First-principles data

- Ag5CuSn6 (P-3m1): LDA theoretical density 8.646 g cm⁻³, average nearest-neighbor distance 2.716 angstrom, lattice constant a 4.253 angstrom, lattice constant c 16.12 angstrom, mean Ag-site bond distance (CN = 8) 2.792 angstrom